Formula & Space group & Functional & Remark & Transverse wave speed c_T in a polycrystalline solid [km s⁻¹] & Θ_D (elastic) [K] \\
\hline
AgNiIr₁₀ & I4/mmm & PET-OMat-S (machine-learned potential) & - & 2.755 & 374.4 \\
Al₂GaP₂As & Imm2 & PBEsol & - & 3.644 & 436.3 \\
Co₆RuFe₂La₃ & C2/m & SevenNet-0 (machine-learned potential) & - & 1.879 & 240.8 \\
SnPt₂Ba₂SbGe₄ & Amm2 & PET-OMAD-S (machine-learned potential) & - & 1.968 & 230.2 \\
ZnV₃Nb₂ & Amm2 & PET-OMAD-S (machine-learned potential) & - & 2.099 & 289.1 \\
MgAgBa₂ & Amm2 & PBEsol & - & 1.350 & 133.8 \\
Cd₅S₄Se & Cm & PBEsol & - & 1.844 & 210.7 \\
Sr2AuCoSi2 & P-4m2 & PBEsol & not the ground state & 1.992 & 230.8 \\